Relaxed structures from a DFT study of interstitial O near the interface of Al2O3 on Al0.25Ga0.75N(0001)

They can include metastable forms and reference structures, such as a clean host or a free molecule. Learned potentials proposed many of the starting structures, and made any amorphous part.

A periodic cell (Al71Ga56H4N75O80, charge +2), relaxed in r2SCAN:
286
Lattice="11.4785 0 0 -0.4415 11.47 0 -0.3357 -0.4538 23.5157" pbc="T T T"
N 3.502 0.893 0.028
N 2.541 3.999 0.134
N 10.945 4.79 0.104
N 7.84 5.492 0.091
N 0.802 10.094 0.061
N 0.364 1.681 0.2
N 8.72 2.397 0.174
N 4.71 6.286 0.223
N 6.922 8.585 0.195
N 6.535 0.149 0.339
N 1.735 7.079 0.278
N 10.039 7.846 0.326
N 3.95 9.329 0.255
N 9.113 10.923 0.337
N 5.608 3.166 0.407
Ga 2.186 2.176 0.737
Ga 10.486 3.002 0.747
Ga 7.403 3.73 0.748
Al 5.167 1.394 0.803
Ga 4.297 4.491 0.821
Ga 1.212 5.255 0.801
Ga 9.579 6.007 0.806
Ga 6.539 6.764 0.796
Al 3.481 7.58 0.85
Ga 0.354 8.353 0.846
Ga 2.562 10.618 0.758
Ga 10.957 11.336 0.807
Al 8.281 0.71 0.896
Ga 8.667 9.091 0.903
Al 5.665 9.822 0.871
N 5.163 1.368 2.733
N 2.15 2.164 2.712
N 10.51 2.963 2.704
N 7.402 3.725 2.749
N 3.393 7.556 2.739
N 2.545 10.662 2.722
N 10.945 11.364 2.75
N 8.233 0.675 2.773
N 4.302 4.491 2.784
N 1.23 5.297 2.759
N 9.607 6.012 2.763
N 6.515 6.794 2.754
N 0.389 8.302 2.789
N 8.719 9.085 2.82
N 5.654 9.883 2.758
Ga 5.629 3.179 3.341
Al 6.505 0.162 3.366
Al 3.425 0.915 3.359
Ga 0.358 1.687 3.35
Ga 8.746 2.454 3.368
Ga 2.525 3.969 3.361
Ga 10.94 4.741 3.374
Ga 7.835 5.514 3.373
Ga 4.744 6.294 3.374
Al 1.675 7.041 3.372
Ga 10.069 7.805 3.378
Ga 6.949 8.579 3.413
Ga 3.86 9.361 3.355
Ga 0.803 10.107 3.395
Ga 9.163 10.882 3.392
N 6.51 0.169 5.261
N 3.396 0.884 5.27
N 0.299 1.71 5.306
N 8.773 2.465 5.323
N 5.636 3.211 5.304
N 2.533 3.969 5.319
N 10.913 4.698 5.336
N 7.805 5.54 5.321
N 4.787 6.308 5.332
N 1.657 7.03 5.272
N 10.03 7.832 5.33
N 3.83 9.378 5.308
N 0.82 10.117 5.343
N 9.164 10.83 5.344
N 6.981 8.559 5.362
Ga 8.277 0.664 5.928
Ga 5.165 1.419 5.915
Ga 2.08 2.169 5.937
Al 10.498 2.947 5.941
Ga 7.413 3.728 5.922
Ga 4.312 4.502 5.907
Ga 1.202 5.256 5.936
Ga 9.601 6.026 5.917
Al 6.528 6.806 5.913
Ga 3.416 7.577 5.923
Ga 0.34 8.321 5.935
Al 8.73 9.078 5.926
Ga 5.62 9.857 5.924
Al 2.541 10.619 5.936
Ga 11.38 -0.096 5.952
N 10.488 2.888 7.849
N 6.536 6.808 7.798
N 8.751 9.086 7.821
N 2.56 10.599 7.838
N -0.07 -0.074 7.909
N 8.273 0.688 7.883
N 5.149 1.448 7.867
N 2.034 2.202 7.91
N 7.444 3.697 7.872
N 4.257 4.493 7.868
N 1.218 5.22 7.914
N 9.602 6.012 7.857
N 3.423 7.611 7.876
N 0.342 8.304 7.885
N 5.573 9.87 7.872
Ga 5.638 3.233 8.445
Al 2.538 3.952 8.4
Ga 4.763 6.307 8.417
Ga 6.961 8.625 8.434
Ga 6.49 0.187 8.51
Ga 3.385 0.918 8.514
Al 0.307 1.661 8.527
Al 8.744 2.425 8.452
Ga 10.87 4.703 8.486
Ga 7.832 5.521 8.474
Ga 1.67 7.041 8.504
Ga 10.053 7.788 8.509
Al 3.846 9.366 8.484
Ga 0.799 10.083 8.537
Ga 9.185 10.87 8.493
N 8.791 2.409 10.333
N 2.286 3.857 10.306
N 4.853 6.358 10.325
N 5.699 3.268 10.371
N 7.793 5.538 10.429
N 6.958 8.746 10.367
N 3.846 9.394 10.379
N 9.202 10.866 10.435
N 6.438 0.213 10.469
N 3.362 0.9 10.492
N 0.236 1.611 10.479
N 10.76 4.676 10.456
N 1.689 7 10.478
N 10.064 7.751 10.458
N 0.846 10.033 10.503
Ga 7.498 3.679 10.922
Ga 1.049 5.245 10.896
Ga 5.122 1.545 11.044
Al 10.44 2.893 11.046
Ga 6.568 6.949 10.975
Ga 3.496 7.572 11.007
Ga 8.762 9.105 11.02
Al 5.58 9.918 11.002
Ga 8.263 0.653 11.075
Ga 1.973 2.079 11.107
Al 4.833 4.708 11.123
Al 2.553 10.581 11.115
Ga 9.508 6.021 11.194
Ga 0.344 8.253 11.16
Ga -0.532 11.236 11.199
O 3.19 4.234 11.334
H 8.322 0.601 12.609
O 7.431 3.282 12.744
O 1.054 4.99 12.702
O 6.629 7.419 12.733
O 5.316 9.918 12.735
O 3.908 7.419 12.793
O 9.097 8.972 12.834
O 4.779 2.069 12.857
O 10.432 2.948 12.868
O 5.164 4.888 12.85
O 2.582 10.78 12.897
O 1.851 2.39 12.992
O 9.007 6.13 13.015
O -0.243 10.733 13.002
O 0.261 7.879 13.051
Al 5.805 3.382 13.637
Al 8.173 7.678 13.593
Al 0.513 3.553 13.671
Al 5.319 8.312 13.718
Al 8.828 2.832 13.769
Al 4.079 5.98 13.848
Al 0.861 6.372 13.792
Al 4.157 10.766 13.84
Al 3.343 2.215 13.959
Al 10.597 9.189 13.975
Al 1.157 11.164 14.183
O 8.726 1.272 14.631
O -0.349 5.385 14.63
O 2.439 6.135 14.639
O 5.597 0.403 14.81
O 4.132 3.655 14.767
Al 9.357 5.724 14.793
O 6.981 8.595 14.781
O 3.155 0.699 14.941
O 4.23 9.331 14.866
O 5.116 6.822 14.966
O 9.628 7.621 14.995
O 0.464 0.803 15.082
O 6.716 2.914 15.111
O 9.061 3.963 15.055
O 0.766 9.658 15.127
O 9.498 10.192 15.143
Al 10.193 0.438 15.283
O 0.865 3.364 15.402
Al 7.084 1.086 15.454
O 7.562 5.885 15.498
Al 8.022 9.562 15.875
Al 6.538 7.259 16.03
Al 7.54 4.169 16.16
Al 4.554 0.756 16.325
Al -0.102 4.764 16.344
Al 2.372 6.367 16.408
O 7.305 11.037 16.444
Al 0.55 1.947 16.547
Al 4.357 3.908 16.524
Al 4.044 9.045 16.556
O 2.531 8.113 16.74
O 10.319 1.293 16.801
O 9.76 5.707 16.841
Al 1.007 9.129 16.783
O 0.762 6.16 16.892
Al 9.673 7.489 16.916
O 6.16 1.352 17.049
O 3.816 2.294 17.017
O 8.011 8.177 17.001
O 5.943 4.499 17.133
O 5.338 7.993 17.24
O 3.278 5.125 17.283
O 10.825 8.795 17.32
O 3.957 10.684 17.297
O -0.193 3.426 17.561
O 8.488 3.725 17.672
Al 7.172 0.313 17.956
O 1.545 1.327 17.976
Al 9.615 2.406 17.967
O 1.586 9.828 18.376
Al 3.149 2.202 18.639
Al 9.085 5.273 18.565
O 8.479 1.15 18.691
Al 5.903 4.628 18.917
O 9.734 7.131 18.889
Al 5.074 7.615 18.951
Al 10.277 9.221 18.993
Al 1.524 -0.08 19.125
O 5.902 10.732 19.108
O 2.113 3.589 19.191
Al 2.933 5.231 19.22
O 8.68 10.047 19.222
Al 4.084 10.596 19.211
O -0.628 10.94 19.205
Al 0.281 3.384 19.348
O 4.662 5.942 19.282
O 3.749 8.753 19.282
O 4.814 3.238 19.355
O 1.693 6.569 19.371
O 3.414 0.584 19.473
O 10.578 2.07 19.491
O 10.634 4.846 19.527
Al 1.955 8.376 19.533
Al 9.845 0.409 19.581
O 7.505 5.14 19.564
Al -0.171 6.589 19.71
Al 7.106 9.62 19.737
O 6.503 8.022 19.82
O 0.129 8.447 19.965
O 1.609 -0.316 21.032
Al 5.197 2.89 21.066
O 0.569 3.536 21.226
O 3.059 5.034 21.153
O 3.992 10.547 21.193
O 9.262 0.541 21.305
O 6.632 1.985 21.327
O 2.054 8.6 21.354
O 3.518 2.254 21.477
O 8.903 3.755 21.469
O 5.764 4.624 21.455
Al 7.566 5.034 21.503
O 10.82 6.293 21.471
O 7.225 9.678 21.512
Al 3.22 0.401 21.56
O 8.006 6.821 21.618
O 4.822 7.544 21.607
O 10.011 9.201 21.62
Al 0.48 9.529 21.627
Al 10.584 4.463 21.694
Al 8.3 2.036 21.795
Al 2.263 3.567 21.766
Al 6.621 7.989 21.758
Al 4.463 5.802 21.869
Al 3.678 8.929 21.899
Al 9.62 7.46 22.012
Al 8.738 10.398 22.033
H 0.031 1.206 22.694
H 6.208 -0.309 22.827
H 1.363 6.651 22.773

A periodic cell (Al71Ga56H4N75O80, charge -2), relaxed in r2SCAN:
286
Lattice="11.4785 0 0 -0.4415 11.47 0 -0.3357 -0.4538 23.5157" pbc="T T T"
N 3.491 0.889 0.018
N 5.581 3.18 0.044
N 2.529 4.001 0.126
N 10.953 4.803 0.1
N 7.847 5.499 0.072
N 0.802 10.098 0.057
N 0.354 1.684 0.193
N 8.723 2.4 0.151
N 4.717 6.298 0.186
N 6.923 8.601 0.183
N 6.534 0.165 0.316
N 1.739 7.086 0.27
N 10.044 7.849 0.315
N 3.953 9.339 0.257
N 9.109 10.923 0.318
Al 5.172 1.459 0.728
Ga 2.181 2.179 0.721
Ga 10.475 3.013 0.74
Ga 7.349 3.72 0.69
Ga 4.324 4.472 0.759
Ga 1.219 5.257 0.799
Ga 9.577 6.006 0.803
Ga 6.537 6.769 0.776
Al 3.49 7.577 0.834
Ga 0.356 8.355 0.843
Ga 2.564 10.625 0.759
Ga 10.951 11.338 0.8
Al 8.281 0.719 0.877
Ga 8.668 9.091 0.894
Al 5.667 9.836 0.867
N 5.162 1.379 2.67
N 2.144 2.153 2.695
N 10.504 2.959 2.694
N 7.388 3.716 2.685
N 4.306 4.481 2.719
N 6.512 6.787 2.731
N 3.389 7.548 2.722
N 2.543 10.653 2.721
N 10.937 11.356 2.744
N 8.228 0.669 2.756
N 1.228 5.294 2.751
N 9.601 6.004 2.757
N 0.385 8.294 2.785
N 8.714 9.075 2.812
N 5.652 9.878 2.751
Al 6.49 0.168 3.346
Al 3.434 0.915 3.338
Ga 0.352 1.684 3.348
Ga 5.627 3.181 3.321
Ga 2.538 3.963 3.339
Ga 8.722 2.463 3.354
Ga 10.938 4.735 3.377
Ga 7.82 5.49 3.362
Ga 4.74 6.271 3.356
Al 1.675 7.033 3.374
Ga 10.061 7.793 3.386
Ga 6.942 8.562 3.414
Ga 3.859 9.346 3.357
Ga 0.799 10.099 3.399
Ga 9.151 10.875 3.394
N 6.501 0.147 5.242
N 3.394 0.863 5.249
N 0.291 1.692 5.299
N 8.761 2.449 5.307
N 5.627 3.187 5.272
N 2.524 3.948 5.284
N 10.905 4.679 5.328
N 7.79 5.518 5.311
N 4.776 6.287 5.306
N 1.652 7.012 5.267
N 10.022 7.811 5.333
N 3.824 9.352 5.305
N 0.814 10.096 5.342
N 9.153 10.805 5.341
N 6.971 8.527 5.362
Ga 8.265 0.649 5.928
Ga 5.162 1.405 5.916
Ga 2.082 2.158 5.936
Al 10.483 2.93 5.941
Ga 7.392 3.706 5.935
Ga 4.301 4.478 5.898
Ga 1.202 5.23 5.947
Ga 9.584 5.997 5.932
Al 6.505 6.77 5.932
Ga 3.413 7.543 5.945
Al 8.716 9.05 5.942
Ga 5.615 9.835 5.937
Al 2.539 10.6 5.937
Ga 11.372 -0.116 5.96
Ga 0.336 8.294 5.954
N 10.469 2.862 7.837
N 4.239 4.45 7.819
N 6.496 6.75 7.813
N 8.728 9.047 7.829
N 2.555 10.561 7.833
N -0.078 -0.101 7.906
N 8.259 0.657 7.874
N 5.146 1.412 7.857
N 2.036 2.172 7.893
N 7.41 3.66 7.879
N 1.218 5.19 7.899
N 9.59 5.975 7.865
N 3.411 7.566 7.891
N 0.334 8.271 7.899
N 5.561 9.826 7.878
Ga 6.477 0.149 8.523
Ga 3.386 0.884 8.521
Al 0.303 1.647 8.517
Al 8.72 2.4 8.463
Ga 5.586 3.213 8.49
Al 2.535 3.927 8.466
Ga 10.885 4.678 8.512
Ga 7.814 5.484 8.505
Ga 4.726 6.223 8.491
Ga 1.656 6.992 8.549
Ga 10.039 7.75 8.527
Ga 6.936 8.55 8.476
Al 3.832 9.319 8.503
Ga 9.17 10.837 8.501
Ga 0.795 10.054 8.553
N 8.745 2.386 10.332
N 2.572 3.904 10.318
N 0.261 1.628 10.442
N 5.566 3.244 10.405
N 7.804 5.479 10.445
N 4.712 6.178 10.392
N 6.915 8.606 10.39
N 3.824 9.345 10.395
N 9.198 10.826 10.431
N 6.432 0.143 10.477
N 3.366 0.851 10.487
N 10.834 4.636 10.455
N 1.656 6.956 10.523
N 10.049 7.716 10.47
N 0.842 10.01 10.515
Ga 7.381 3.66 10.939
Ga 2.042 2.184 11.002
Al 10.419 2.873 11.018
Ga 1.222 5.105 10.968
Ga 3.47 7.509 11.036
Ga 8.715 9.055 11.005
Al 5.584 9.824 10.994
Ga 8.257 0.618 11.086
Ga 5.124 1.498 11.064
Ga 6.439 6.705 11.097
Al 2.552 10.567 11.14
Ga -0.08 -0.203 11.161
Ga 9.533 5.96 11.196
Ga 0.326 8.217 11.167
Al 4.321 4.489 11.297
H 8.297 0.503 12.615
O 7.547 3.205 12.736
O 5.546 4.942 12.72
O 5.324 9.822 12.723
O 3.236 4.376 12.783
O 0.734 4.981 12.756
O 3.876 7.303 12.814
O 6.641 7.436 12.753
O 9.115 9.024 12.829
O 1.783 2.244 12.93
O 4.867 2.16 12.864
O 10.422 2.862 12.852
O 2.638 10.826 12.929
O 9.021 6.165 13.027
O -0.204 10.849 12.982
O 0.263 7.958 13.089
Al 0.525 3.396 13.595
Al 5.966 3.469 13.61
Al 8.175 7.735 13.588
Al 5.239 8.173 13.713
Al 3.368 2.677 13.76
Al 8.879 2.842 13.818
Al 4.039 5.696 13.8
Al 0.834 6.397 13.815
Al 4.225 10.702 13.798
Al 10.652 9.343 13.902
Al 1.674 -0.052 14.152
O 8.744 1.274 14.65
O 2.364 6.156 14.708
O 5.578 0.383 14.775
Al 9.322 5.79 14.804
O 6.931 8.576 14.81
O 4.198 9.284 14.846
O 3.115 1.053 14.917
O 4.362 3.847 14.866
O -0.381 5.735 14.856
O 5.071 6.722 14.936
O 0.421 0.934 15.037
O 6.824 2.927 15.117
O 9.153 4.009 15.085
O 9.442 7.676 15.051
O 0.822 9.877 15.144
O 9.52 10.214 15.134
Al 10.198 0.459 15.297
Al 7.073 1.074 15.415
O 0.777 3.458 15.352
O 7.536 5.851 15.566
Al 8.028 9.531 15.85
Al 6.458 7.219 15.993
Al 4.471 0.873 16.234
Al 7.565 4.164 16.232
Al -0.148 4.818 16.375
O 7.308 11.028 16.409
Al 0.56 2.009 16.532
Al 2.313 6.362 16.453
Al 3.989 9.055 16.533
Al 4.435 3.999 16.617
O 2.457 8.134 16.75
O 10.345 1.268 16.832
Al 1.002 9.238 16.76
Al 9.602 7.526 16.941
O 6.141 1.353 16.995
O 9.717 5.755 16.953
O 3.858 2.397 17.108
O 7.966 8.239 17.083
O 0.808 6.011 17.186
O 5.275 7.971 17.217
O 3.914 10.728 17.227
O 6.007 4.479 17.306
O 3.343 5.215 17.348
O 10.84 8.786 17.298
O -0.216 3.427 17.555
O 8.519 3.712 17.716
Al 7.158 0.322 17.904
O 1.539 1.385 17.974
Al 9.631 2.391 17.969
O 1.596 9.88 18.374
Al 9.087 5.271 18.613
O 8.479 1.124 18.663
Al 3.277 2.284 18.763
Al 5.065 7.613 18.933
O 9.751 7.212 18.961
Al 10.285 9.204 18.988
O 5.895 10.722 19.05
Al 1.521 -0.023 19.095
Al 5.91 4.58 19.114
Al 4.071 10.624 19.14
O 2.116 3.631 19.209
Al 2.932 5.267 19.242
O 8.698 10.051 19.248
O -0.623 10.943 19.168
Al 0.292 3.384 19.328
O 3.757 8.785 19.252
O 4.67 5.958 19.385
O 3.409 0.583 19.458
O 10.571 2.074 19.5
O 4.8 3.213 19.549
O 10.652 4.864 19.545
O 1.748 6.626 19.468
Al 1.97 8.428 19.53
Al 9.848 0.397 19.559
O 7.553 5.149 19.623
Al -0.125 6.608 19.679
Al 7.105 9.619 19.691
O 6.497 8.024 19.802
O 0.162 8.488 19.967
O 1.581 -0.293 21.019
O 6.716 2.004 21.227
O 0.559 3.526 21.221
O 3.049 5.039 21.191
O 3.999 10.576 21.187
O 9.3 0.542 21.296
Al 5.224 2.859 21.415
O 5.806 4.685 21.428
O 2.073 8.656 21.357
Al 3.192 0.4 21.541
O 3.416 2.218 21.454
O 8.94 3.775 21.484
Al 7.6 5.058 21.541
O 10.858 6.318 21.466
O 7.217 9.698 21.478
O 8.023 6.859 21.619
O 4.826 7.592 21.607
O 10.022 9.214 21.618
Al 0.484 9.55 21.614
Al 10.606 4.487 21.68
Al 6.627 8.012 21.743
Al 8.338 2.046 21.768
Al 2.246 3.562 21.757
Al 4.474 5.836 21.82
Al 3.692 8.969 21.904
Al 9.644 7.473 21.995
Al 8.737 10.402 22.009
H 0.016 1.206 22.686
H 6.223 -0.311 22.806
H 1.36 6.649 22.765

A periodic cell (Al71Ga56H4N75O80, charge -2), relaxed in r2SCAN:
286
Lattice="11.4785 0 0 -0.4415 11.47 0 -0.3357 -0.4538 23.5157" pbc="T T T"
N 3.46 0.868 0.026
N 5.555 3.159 0.063
N 2.521 3.996 0.115
N 10.924 4.791 0.062
N 7.813 5.482 0.069
N 0.773 10.08 0.081
N 0.336 1.675 0.198
N 8.703 2.392 0.158
N 4.681 6.28 0.229
N 6.889 8.582 0.184
N 3.907 9.305 0.223
N 6.508 0.151 0.316
N 1.702 7.074 0.279
N 9.998 7.839 0.349
N 9.084 10.924 0.326
Al 5.147 1.442 0.73
Ga 2.161 2.179 0.713
Ga 10.461 3.015 0.726
Ga 7.328 3.713 0.686
Ga 4.299 4.449 0.775
Ga 1.187 5.237 0.773
Ga 9.55 5.977 0.784
Ga 6.519 6.747 0.779
Al 3.452 7.562 0.846
Al 5.623 9.822 0.838
Ga 2.54 10.604 0.757
Ga 10.928 11.336 0.804
Al 8.257 0.715 0.878
Ga 0.319 8.339 0.855
Ga 8.633 9.095 0.902
N 5.152 1.378 2.676
N 2.136 2.159 2.696
N 10.5 2.964 2.691
N 7.382 3.716 2.69
N 4.299 4.479 2.735
N 1.22 5.293 2.742
N 6.507 6.79 2.738
N 3.377 7.55 2.734
N 5.636 9.879 2.732
N 2.534 10.653 2.721
N 10.929 11.362 2.75
N 8.221 0.673 2.758
N 9.596 6.001 2.754
N 0.372 8.294 2.797
N 8.702 9.085 2.819
Al 6.485 0.167 3.335
Al 3.423 0.918 3.332
Ga 0.347 1.692 3.345
Ga 8.722 2.467 3.346
Ga 5.624 3.181 3.318
Ga 2.527 3.968 3.336
Ga 10.934 4.739 3.373
Ga 7.82 5.493 3.355
Ga 4.737 6.275 3.35
Al 1.663 7.031 3.37
Ga 10.047 7.792 3.38
Ga 6.931 8.571 3.404
Ga 3.851 9.352 3.351
Ga 0.79 10.103 3.395
Ga 9.146 10.883 3.394
N 6.518 0.159 5.233
N 3.395 0.879 5.246
N 0.303 1.711 5.303
N 8.781 2.465 5.304
N 5.641 3.202 5.273
N 2.535 3.967 5.289
N 10.922 4.696 5.335
N 7.809 5.536 5.311
N 4.794 6.307 5.306
N 1.663 7.024 5.267
N 10.03 7.826 5.336
N 3.837 9.373 5.3
N 0.822 10.113 5.342
N 9.168 10.825 5.345
N 6.986 8.551 5.354
Ga 8.282 0.67 5.923
Ga 5.171 1.413 5.887
Ga 2.091 2.179 5.935
Al 10.5 2.95 5.947
Ga 7.415 3.723 5.916
Ga 4.315 4.498 5.884
Ga 9.603 6.013 5.934
Al 6.529 6.796 5.914
Ga 3.426 7.567 5.923
Ga 0.348 8.311 5.941
Al 8.731 9.073 5.939
Ga 5.631 9.851 5.926
Al 2.549 10.615 5.93
Ga 11.388 -0.093 5.962
Ga 1.216 5.248 5.953
N 5.167 1.426 7.823
N 4.275 4.491 7.817
N 6.547 6.801 7.798
N 8.764 9.085 7.835
N 2.579 10.582 7.827
N -0.046 -0.063 7.917
N 8.297 0.697 7.874
N 2.058 2.213 7.902
N 10.505 2.898 7.852
N 7.451 3.691 7.862
N 1.258 5.225 7.92
N 9.629 6 7.877
N 3.448 7.609 7.869
N 0.37 8.296 7.886
N 5.599 9.855 7.87
Ga 5.632 3.217 8.418
Ga 4.776 6.291 8.434
Ga 6.512 0.183 8.498
Ga 3.405 0.91 8.496
Al 0.331 1.682 8.545
Al 8.759 2.438 8.473
Al 2.573 3.958 8.462
Ga 10.927 4.706 8.53
Ga 7.843 5.514 8.486
Ga 1.707 7.043 8.543
Ga 10.083 7.786 8.517
Ga 6.976 8.601 8.475
Al 3.872 9.355 8.495
Ga 0.817 10.074 8.549
Ga 9.205 10.879 8.507
N 8.79 2.452 10.347
N 5.605 3.246 10.325
N 2.65 3.955 10.343
N 4.81 6.264 10.342
N 6.482 0.199 10.436
N 3.38 0.875 10.442
N 7.825 5.529 10.43
N 6.972 8.687 10.416
N 3.888 9.39 10.388
N 9.242 10.884 10.445
N 0.3 1.679 10.484
N 10.913 4.684 10.499
N 1.757 7.022 10.513
N 10.112 7.76 10.456
N 0.864 10.018 10.509
Ga 7.393 3.695 10.913
Ga 1.285 5.195 10.945
Ga 5.145 1.504 11.027
Ga 2.094 2.212 11.034
Al 4.375 4.529 10.954
Ga 6.527 6.856 11.044
Ga 8.801 9.11 11.008
Al 5.62 9.919 11.014
Ga 8.287 0.678 11.09
Al 10.449 2.922 11.105
Ga 9.577 6.005 11.142
Ga 3.572 7.569 11.085
Al 2.575 10.587 11.089
Ga -0.026 -0.177 11.178
Ga 0.393 8.211 11.212
H 8.294 0.575 12.617
O 7.294 3.281 12.688
O 4.67 4.643 12.655
O 1.34 4.987 12.747
O 5.385 10.025 12.747
O 4.78 1.875 12.838
O 6.676 7.388 12.818
O 4.154 7.46 12.827
O 9.2 9.031 12.833
O 1.857 2.348 12.939
O 10.385 2.987 12.916
O 9.109 6.237 12.932
O 2.6 10.794 12.854
O -0.163 10.79 12.999
O 0.352 7.824 13.137
Al 0.549 3.58 13.637
Al 8.241 7.753 13.575
Al 5.71 3.471 13.72
Al 5.373 8.476 13.789
Al 4.171 10.918 13.817
Al 3.332 2.08 13.886
Al 8.581 2.924 13.877
Al 4.608 5.981 13.928
Al 10.727 9.277 13.917
Al 1.124 6.319 13.981
Al 1.235 11.159 14.201
O -0.275 5.136 14.408
O 8.82 1.308 14.628
Al 9.606 5.757 14.615
O 2.879 6.033 14.551
O 5.983 4.993 14.67
O 7.093 8.724 14.794
O 4.179 9.481 14.832
O 5.647 0.377 14.9
O 3.208 0.588 14.916
O 4.115 3.273 14.856
O 8.665 4.347 14.89
O 6.856 2.75 15.034
O 9.472 7.537 14.995
O 0.81 9.627 15.102
O 9.633 10.271 15.129
O 0.59 0.804 15.161
O 5.174 7.228 15.187
Al 10.304 0.549 15.26
O 1.005 3.362 15.371
Al 7.131 1.08 15.496
Al 8.133 9.723 15.83
Al 7.128 4.365 15.99
O 0.923 6.456 16.001
Al 0.088 4.827 16.241
Al 2.651 6.428 16.226
Al 6.607 7.517 16.292
Al 4.561 0.763 16.367
Al 4.177 3.778 16.526
Al 4.122 9.097 16.504
O 7.384 11.133 16.481
Al 0.652 2.034 16.604
O 10.027 5.703 16.644
Al 1.041 8.963 16.711
O 10.376 1.479 16.753
O 7.484 6.053 16.811
O 2.668 8.115 16.765
Al 9.585 7.432 16.876
O 6.127 1.351 17.104
O 8.115 8.487 17.061
O 3.72 2.192 17.164
O 5.722 4.211 17.237
O 3.106 5.071 17.259
O 10.847 8.658 17.271
O 3.946 10.68 17.345
O 5.392 8.23 17.434
O 8.444 3.731 17.506
O 0.049 3.59 17.553
Al 9.531 2.466 17.94
Al 7.139 0.331 17.997
O 1.506 1.381 18.105
Al 8.6 5.382 18.177
O 1.511 9.757 18.333
O 8.478 1.149 18.678
O 9.566 6.921 18.747
Al 3.252 2.199 18.862
Al 10.301 9.316 18.854
Al 5.764 4.471 18.985
Al 5.006 7.598 19.038
Al 1.535 -0.104 19.085
O 5.907 10.703 19.137
O -0.639 10.996 19.077
Al 2.825 5.257 19.207
O 4.556 5.907 19.239
O 1.538 6.562 19.186
Al 4.08 10.546 19.231
Al 0.319 3.354 19.342
O 2.148 3.587 19.323
O 8.714 10.043 19.29
O 10.535 2.118 19.411
O 3.662 8.717 19.398
O 3.372 0.477 19.514
O 7.366 5.057 19.544
Al 1.832 8.341 19.505
Al 9.855 0.455 19.562
O 4.769 3.108 19.587
O 10.762 4.776 19.678
Al -0.364 6.525 19.676
Al 7.121 9.571 19.71
O 6.476 7.988 19.855
O -0.026 8.405 19.898
O 1.533 -0.394 21.015
O 2.949 5.102 21.187
O 3.947 10.507 21.235
O 9.314 0.551 21.298
O 6.68 1.933 21.262
O 0.527 3.355 21.289
O 1.935 8.521 21.337
Al 5.202 2.815 21.433
Al 7.531 5.019 21.441
O 3.383 2.171 21.463
O 8.875 3.752 21.456
O 5.72 4.647 21.472
O 10.768 6.33 21.48
O 7.222 9.663 21.498
Al 3.142 0.347 21.557
Al 10.581 4.443 21.573
O 7.977 6.814 21.602
O 4.779 7.518 21.591
Al 2.215 3.539 21.722
O 9.999 9.195 21.683
Al 0.402 9.489 21.651
Al 8.308 2.038 21.775
Al 6.592 7.979 21.76
Al 3.591 8.873 21.849
Al 4.41 5.783 21.882
Al 9.573 7.457 22.041
Al 8.725 10.404 22.013
H 0.001 1.22 22.691
H 6.197 -0.312 22.805
H 1.328 6.651 22.773
